First-principles data

When CsAg2I3 (Immm) is calculated with SevenNet-0+D3(BJ) (machine-learned potential), the heat of formation is -0.89 eV/atom.